First-principles data

Compound; Space group; System; Functional; Remark; Result
amorphous indium zinc oxide with an atomic In:Zn ratio of 1:3; -; Zn atom (bonded to 4 O at 1.89 to 2.08 Å), defect-free, quenched sample 3; HSE06 on r²SCAN geometries; "such values missed their lab check; a learned potential made the glass"; quadrupole coupling C_Q of ⁶⁷Zn 21.5 MHz
unsupported 6-cation-layer (101) slab cleaved from ferroelectric o-ZrO2 (Pca21); -; polar axis c, with 1 × (OH⁻ added on the positive face and H⁺ added on the negative face) per 37 Å² cell; one-shot HSE06 on r²SCAN+rVV10 orbitals and geometries; "not checked against measurements; sensitive to the arrangement of H"; change in ionisation energy from the bare film (from the bulk band edge, mean of both faces) -0.30 eV
Al–K pair (neutral atoms, isolated); -; lowest electronic state found; scalar-relativistic r²SCAN; -; "energy of the next electron configuration found above the lowest (0.8 Å apart) 0.65 eV; energy of the next electron configuration found above the lowest (0.9 Å apart) 0.08 eV; energy of the next electron configuration found above the lowest (1 Å apart) 0.23 eV; energy of the next electron configuration found above the lowest (2.2 Å apart) 0.79 eV; energy of the next electron configuration found above the lowest (2.4 Å apart) 0.43 eV; energy of the next electron configuration found above the lowest (2.6 Å apart) 0.13 eV"
SiF adsorbed on Si-terminated C54-TiSi2(111) precovered with 17.6 Si per nm²; -; 1.36 nm² cell; rev-vdW-DF2; "the surface itself rearranges; the layer rearranges into a lower form than its reference; the layer has a lower arrangement that the search missed; the search may have missed a lower arrangement of the layer"; "net Bader charge on the adsorbate 0.04 e; work function change on adsorption 0.27 eV; highest harmonic wavenumber of the adsorbate 797 cm-1"
dissociative electron attachment to gas-phase VF5 yielding F⁻ and VF4; -; -; ωB97M-V//ωB97X-D3(BJ); "not checked against measurements; a structure keeps a stray imaginary mode"; thermochemical threshold energy at 0 K -0.94 eV
gas-phase dissociation PtCp(OH)⁺ → Pt(OH)⁺ + Cp; -; -; ωB97M-V//ωB97X-D3(BJ); not checked against measurements; dissociation energy at 0 K 5.01 eV
reduced-density amorphous InGaZnO4 (ρ = 4.75 g cm⁻³); -; "O atom (bonded to 3 In and 1 Ga; 3.10 Å from the defect) at an O vacancy holding one H (charge +1; as H on metal; the missing O was bonded to 1 In, 1 Ga and 1 Zn; nearest metals In at 2.0 Å, Zn at 2.0 Å, Ga at 3.4 Å, In at 3.6 Å and Zn at 4.1 Å)"; HSE06 on r²SCAN geometries; "such values missed their lab check; a learned potential made the glass"; quadrupole coupling C_Q of ¹⁷O -3.99 MHz
gas-phase dissociative ionization e⁻ + GeEt3Cl → GeEt3 + Cl⁺ + 2 e⁻; -; -; ωB97M-V//ωB97X-D3(BJ); not checked against measurements; thermochemical threshold energy at 0 K 17.53 eV
gaseous As(tBu)Cl2; -; name: (tert-butyl)dichloroarsine; ωB97M-V without VV10//ωB97X-D3(BJ); -; dipole moment 2.97 D
Si-O bond cleavage in Si(OH)3-OH by H3PO4 in aqueous solution; -; 3 further explicit waters, etchant at 1 mol/L, associative path; PBE0-D3(BJ)/SMD//B3LYP-D4; this method missed its lab check; Gibbs energy of the product complex relative to the separated reactants (25 °C) 5.2 kJ/mol
cubic calcium difluoride; -; lithium on the calcium site (Li_Ca); HSE06 hybrid DFT; "the carriers may be the host's own; a charge may not be stable; a further charge may be stable; not checked against measurements"; highest stable charge 1 e
gaseous TiCp(NMe2)3⁻; -; doublet, anion of: (cyclopentadienyl)tris(dimethylamido)titanium; ωB97X-D3(BJ); -; zero-point energy 8.885 eV
amorphous In-Ga-Zn oxide (In:Ga:Zn = 3:1:2); -; "O atom (bonded to 1 Ga and 3 Zn; 3.15 Å from the defect) at interstitial H (charge -1; as a hydroxyl; nearest metals Ga at 2.5 Å, In at 2.8 Å, Zn at 2.8 Å, Zn at 3.2 Å and Ga at 3.3 Å)"; HSE06 on r²SCAN geometries; "such values missed their lab check; a learned potential made the glass; it may ionize in a larger cell; metals trap two of the electrons, and in HSE06 such forms are almost never as stable as charge +1"; quadrupole coupling C_Q of ¹⁷O -1.25 MHz
bixbyite In2O3; Ia-3; Fe on In's site, on the In site with 6 O neighbours at a mean 2.18 Å, net spin 3 μB at charge +2 and 4 μB at charge +1, in a metastable form at charge +1; HSE06 hybrid DFT; "a lower electronic state was found; the carrier changes its orbital on the way; such barriers missed their lab check, and real ones can be far lower"; Marcus capture barrier (electron capture at charge +2) 0.43 eV
H2S on clean β-Si3N4(0001); -; coverage 0.67 per nm², intact; ωB97M-V//r²SCAN+rVV10; "not checked against measurements; the surface is metastable, as it has a lower form; at best metastable, as a reacted form is lower in r2SCAN+rVV10"; adsorption energy (negative if bound) -1.47 eV
La_Hf point defect in Pca21-HfO2, located at the 90° domain wall (head-to-tail configuration, wall plane (011)); -; a twin that exchanges b and c, by the operation (a,c,b), charge -1, defect at (0, 0, 0) of the non-polar parent's cell, one defect per 74 Å² of wall; PBEsol on r²SCAN+rVV10 geometries; "not checked against measurements; the periodic cell distorts the wall's potential step; the wall slides freely from some places; the wall is held partway through a step, so it depends on the defects' spacing; uncorrected for its images' field, which can attract the wall"; binding energy to the wall (positive if they attract) 0.155 eV
CHCHCHCHCC* dissociation to CCHCHCHCC* and H* on the Mo/N termination of β-Mo2N(001); -; -; optB88-vdW//rev-vdW-DF2; the same calculation in rev-vdW-DF2 missed its lab check; activation barrier from the adsorbed reactant 0.63 eV
gaseous TaMe3⁻; -; doublet, anion of: trimethyltantalum; ωB97X-D3(BJ); a ground state's spin is unsure; "Hirshfeld charge on the Ta atom 0.08 e; Hirshfeld charge on each methyl ligand -0.36 e; Hirshfeld spin population on the Ta atom 0.94; lowest Hirshfeld spin population on one methyl ligand 0.00; highest Hirshfeld spin population on one methyl ligand 0.03"
elemental silicon (Si); -; aluminum-gold pair (Al_Si–Au_Si), charge +1, spin 1/2, about Cs symmetry, nucleus: Si with 3 Si at 2.34 to 2.36 Å and 1 Al at 2.42 Å, 6.13 Å from the atom with the most spin; DD-PBE0 on HSE06 geometries; the isotropic part lacks core polarization; "isotropic ²⁹Si hyperfine coupling a -14.4 MHz; axial ²⁹Si hyperfine coupling b (A∥ = a + 2b) -5.69 MHz"
the reaction HCHO* → CH2* + O* on Ir(111) precovered with 13.6 F per nm²; -; 1.03 nm² cell; rev-vdW-DF2; "this method missed its lab check on clean surfaces' barriers; the barrier may be too high, as the path starts above the reactants' lowest state; any barrier to entering the layer is left out"; energy of the transition state relative to the gas-phase reactant -0.19 eV
Ru(0001) with Ti in a quarter of its top layer; -; -; r²SCAN+rVV10; the added element's arrangement is assumed; "d-band centre of top-layer Ru relative to the Fermi level -1.41 eV; d-band centre of top-layer Ti relative to the Fermi level 1.00 eV"
dissociative electron attachment to gas-phase HfI2 yielding HfI⁻ + I; -; -; B2GP-PLYP-D3(BJ)//ωB97X-D3(BJ); "not checked against measurements; includes a large, rough spin-orbit shift"; thermochemical threshold energy at 0 K 3.11 eV
free-standing (110) film of 8 cation layers cut from zinc blende (F-43m) AlN; -; indexed on a 4.4 × 4.4 × 4.4 Å cell, bare; r²SCAN+rVV10; not checked against measurements; "surface energy (mean of both faces) 2.75 J/m²; energy relative to the bulk wurtzite (P63mc) phase 624.7 meV per cation; energy of the crystal that it was cut from relative to the bulk wurtzite (P63mc) phase 47.6 meV per cation; magnitude of the difference between its faces' vacuum levels 0.00 eV"
β-ZrF4(-111); -; reaction Zr* + 4 F* + 3 CH4(g) → Zr vacancy + ZrF(CH3)3(g) + 3 HF(g) at a top Zr atom (originally bonded to 6 F), 1.80 nm² cell; rev-vdW-DF2//r²SCAN+rVV10; r2SCAN+rVV10 missed its lab check on which materials etch; overall reaction energy per atom removed 9.31 eV